DFT results

compound, system, method, remark, result
amorphous HfO2 with 6.7 OH per nm², "reaction C8H11O3Si* + H2O → C8H12O3Si + OH* at a full inhibitor layer of trimethoxy(phenyl)silane (bound by SiPh(OMe)3 + H* → SiC8H11O2* + CH4O; 2.5 per nm²), 1.19 nm² cell", r2SCAN+rVV10, an unconfirmed saddle; one patch of a glass that a learned potential made, Bader charge of the reacting H atom at the transition state 0.64 e
amorphous Si3N4 with 4.3 F and 4.3 NH per nm², "reaction N-H* + Hf(OtBu)4 → N-Hf(OtBu)3* + tBuOH (Hf(OtBu)4 = tetrakis(tert-butoxo)hafnium), 1.16 nm² cell", r2SCAN+rVV10, crowded by its periodic images; one patch of a glass that a learned potential made; the slab has a lower form, Bader charge of the reacting H atom at the transition state 0.56 e; Bader charge of the reacting Hf atom at the transition state 2.65 e; Bader charge of the reacting O atom at the transition state -1.22 e